First-principles data

[HSE] Zn₂HgS₂Se (R3m, #160): calculated band-gap energy = 1.0 eV
[GGA-PBEsol] CuLi₄Br₅ (R3m, #160), +1% uniaxial strain along [11-20]: hole conductivity effective mass (directional harmonic mean) = 1.068 m_e, strain-induced change in total energy = 0.143 meV atom⁻¹, σ (uniaxial, tension positive) = 0.218 GPa